Computed values

When orthorhombic Mn$_{2}$Co$_{3}$Al [Cmmm] is calculated with hybrid DFT (HSE06), the computed band gap is 0.00 eV.
When orthorhombic Ba$_{3}$Mg$_{6}$Pt$_{3}$Ag$_{2}$Au [Fmm2] is calculated with HSEsol, the computed band gap is 0.00 eV.
We ran HISS+SOC on the (11$\bar{2}$0) facet of rhombohedral La$_{2}$ZnPtO$_{6}$ [R$\bar{3}$] (8.5 Å film) and found that its computed band gap is 2.94 eV.
We ran hybrid DFT (HSE06) on the (100) surface of Zr4Zn2S [C2/m] (4.4 Å film) and found that its computed band gap is 0.00 eV.
When the (100) surface of InGa4P4Sb [Imm2] (4.0 Å film) is calculated with HISS, the computed band gap is 2.49 eV.
When orthorhombic CaNiSnGe$_{2}$ [Fmm2] is calculated with BLYP, the computed band gap is 0.00 eV.
We ran DFT (LDA) on tetragonal Ag$_{2}$AuVTe$_{4}$ [P$\bar{4}$2m] and found that its computed band gap is 0.42 eV.
When Ga2Al2B2AsP5 [C2] is calculated with hybrid DFT (HSE06), the computed band gap is 1.40 eV.